{"compound": "Zn2AlPN4", "space_group": "I-4", "system": "temperature: 300", "method": "DFT-r2SCAN", "highest principal lattice thermal conductivity (LTC) at 300 K from an r2SCAN phonon BTE calculation [W/(m·K)]": 45.99, "direction-averaged phonon thermal conductivity of the isotopically pure crystal at 300 K from the Boltzmann transport equation with r2SCAN [W/(m·K)]": 43.20, "4-phonon to total scattering rate ratio for heat-carrying modes (phonon BTE, r2SCAN, 300 K) [%]": 3.9, "MFP below which phonons contribute 50% of κ_lat at 300 K (r²SCAN, BTE) [nm]": 471.8, "BTE-calculated LTC along the a axis at 300 K using r2SCAN [W/(m·K)]": 39.02, "κ_lat,b (300 K, BTE, r2SCAN) [W/(m·K)]": 39.02}
{"compound": "layered perovskite SRO214", "method": "DFT-r2SCAN", "compression modulus [GPa]": 147}
{"compound": "Cd3SiAs6", "space_group": "Pnn2", "method": "DFT-HSE06", "calculated lowest direct bandgap [eV]": 1.25}
{"compound": "AgLi₁₅Mg₉Pd₁₁Sn₁₂", "space_group": "P3m1, trigonal", "method": "r2SCAN+rVV10, for the best-conducting or the mean polarisation", "lowest plasmon energy for the electric field along the most conductive direction or averaged over directions [eV]": 2.09}
{"compound": "Co₂FeMn", "space_group": "Fm-3m, cubic", "method": "DFT-r2SCAN", "mean atomic volume [Å3/atom]": 12}
{"compound": "As₂GaGeK", "space_group": "R3m, rhombohedral", "method": "DFT-HSE06", "calculated lowest direct bandgap [eV]": 0.69}
{"compound": "Fe₃OTa₃", "space_group": "Fd-3m, cubic", "method": "DFT-r2SCAN", "mean atomic volume [Å3/atom]": 13}
{"compound": "Cu3Au-type Ni₃Pt(110) surface", "method": "DFT-r2SCAN", "specific surface energy [J/m2]": 2.3}
{"compound": "TiW(111) surface", "space_group": "Fd-3m, cubic", "method": "DFT-PBEsol", "specific surface energy [J/m2]": 2.6}
{"compound": "gallium sesquisulfide (Ga₂S₃)", "space_group": "R-3m, rhombohedral", "method": "DFT-HSE06", "remark": "or more", "minimum same-k energy spacing from the lowest conduction band to the next near the conduction band minimum in HSE06 [eV]": 3}
{"compound": "Ba₃Ir₂O₁₂Sc₂", "space_group": "Pn-3m, cubic", "method": "DFT-HSE06", "calculated lowest direct bandgap [eV]": 1.23}
{"compound": "BHS", "space_group": "R3m, rhombohedral", "method": "DFT-HSE06", "calculated lowest direct bandgap [eV]": 5.82}